Si migration along O-Si⁴⁺-O in amorphous SiO2 (model A, around site 40, Si-O-Si angles 128° and 128°) was studied in HSE06, where its formation energy E_f relative to the atom in bulk crystalline Si equals 5.06 eV, its reaction energy ΔE for the diffusion step equals -2.33 eV and its hopping barrier equals 1.41 eV.